First-principles data

Within LAK, InGa3P2Sb2 (space group Cm) (remark: doubtful: it includes the strain energy of another functional's geometry) is found to have a mixing energy relative to In₂PSb and Ga₂PSb in the R3m structure of -7.398 meV per atom.